We ran DFT-PBEsol on Zr2N2O [Pm] and found that its shortest Zr–X distance (X any atom) is 2.126 Å.
When Sn2SiGeO8 [Immm] (under biaxial strain of -2.25% in the (001) plane) is calculated with DFT-PBEsol, the conduction-band effective mass is 0.26 m_0.